crystal, symmetry, system, functional, remark, result
B1 Se1, R-3m, (0001)-plane biaxial strain: +2%, LDA, -, energy difference ΔE with respect to the unstrained lattice 10.50 meV per atom; direction-averaged in-plane stress σip (positive for tension) 5.313 GPa
Co2 Ni1 W1, P4/mmm, using the TiCo2Ni cell parameters, r2SCAN, without LO-TO splitting, highest optical phonon frequency at Γ 275 cm^-1
Hf1 Mo1 Ta1 W1, Pm, -, r²SCAN+rVV10, -, formation enthalpy 0.03 eV atom⁻¹
Rh3 Ru1, P4/mmm, -, LDA, -, mean atomic volume 13.2 Å³ per atom